DFT results

Within r2SCAN meta-GGA, SnPt6Ni in P4/mmm is found to have a formation energy per atom of -0.2 eV per atom.

Within r2SCAN+rVV10, TlIn3Br4 in Cmmm is found to have a formation energy per atom of -0.7 eV per atom.

Within r2SCAN meta-GGA, Sc2RuZn3 in R-3m is found to have a formation energy per atom of -0.5 eV per atom.

InCdMgCl5 in C2/c was studied in r2SCAN+rVV10, where its formation energy per atom equals -1.6 eV per atom.

Within r2SCAN+rVV10, ErPrRb2Te4 in P2/m is found to have a formation energy per atom of -1.6 eV per atom.

Within r2SCAN+rVV10, Ge4SiSe6 in Cc is found to have a formation energy per atom of -0.2 eV per atom.

Within r2SCAN meta-GGA, TiAg2F8 in P-3m1 is found to have a formation energy per atom of -2.3 eV per atom.

C12H14Cr2N2O7 in P21 was studied in r2SCAN+rVV10, where its formation energy per atom equals -0.5 eV per atom.

Within r2SCAN meta-GGA, Zn4Rh5Ta in P4/mmm is found to have a formation energy per atom of -0.5 eV per atom.

Cd4EuBa in P6/mmm was studied in r2SCAN meta-GGA, where its formation energy per atom equals -0.4 eV per atom.

Ta2FeSrN4 in Cmcm was studied in r2SCAN meta-GGA, where its formation energy per atom equals -1.0 eV per atom.

C14H6F8Si in C2/c was studied in r2SCAN+rVV10, where its formation energy per atom equals -0.6 eV per atom.